DFT results

Ca₃In₈ [C2/m, #12] was studied in r²SCAN, where its mean Bader charge (Ca) equals 1.34 e and its mean Bader charge (In) equals -0.50 e. Sc3Pt4In [Pmma] was studied in r²SCAN, where its mean Bader charge (Sc) equals 1.69 e, its mean Bader charge (Pt) equals -1.44 e and its mean Bader charge (In) equals 0.68 e. Within r²SCAN, Sc₃MgS [Pm-3m, #221] is found to have a mean Bader charge (Sc) of 1.13 e, a mean Bader charge (Mg) of -0.88 e and a mean Bader charge (S) of -2.52 e. Within r²SCAN, thiospinel CuTi₂S₄ is found to have a mean Bader charge (Cu) of 0.62 e, a mean Bader charge (Ti) of 1.80 e and a mean Bader charge (S) of -1.05 e. C₁₃H₁₃NO₅ [Pc, #7] was studied in r²SCAN+rVV10, where its mean Bader charge (C) equals 0.36 e, its mean Bader charge (H) equals 0.23 e, its mean Bader charge (O) equals -1.26 e and its mean Bader charge (N) equals -1.32 e. Ag₃CrF₇ [Cm, #8] was studied in r²SCAN+U, where its mean Bader charge (Ag) equals 0.96 e, its mean Bader charge (Cr) equals 2.08 e and its mean Bader charge (F) equals -0.71 e. Within r²SCAN, K3Mg2CdH9 [P-3m1] is found to have a mean Bader charge (K) of 0.79 e, a mean Bader charge (Mg) of 1.65 e, a mean Bader charge (Cd) of 0.79 e and a mean Bader charge (H) of -0.72 e. CsAgYCl₅ [C2/c, #15] was studied in r²SCAN+rVV10, where its mean Bader charge (Cs) equals 0.88 e, its mean Bader charge (Ag) equals 0.61 e, its mean Bader charge (Y) equals 2.18 e and its mean Bader charge (Cl) equals -0.73 e. Sc₂VFe₃ [P6₃/mmc, #194] was studied in r²SCAN, where its mean Bader charge (Sc) equals 1.41 e, its mean Bader charge (V) equals 0.18 e and its mean Bader charge (Fe) equals -1.00 e. Within r²SCAN, Sr₂Ni₇ [R-3m, #166] is found to have a mean Bader charge (Sr) of 1.24 e and a mean Bader charge (Ni) of -0.35 e. Ti₄Al₃ [P6/mmm, #191] was studied in r²SCAN, where its mean Bader charge (Ti) equals 0.64 e and its mean Bader charge (Al) equals -0.85 e. W2B3 [Imm2] was studied in r²SCAN, where its mean Bader charge (W) equals 1.08 e and its mean Bader charge (B) equals -0.72 e.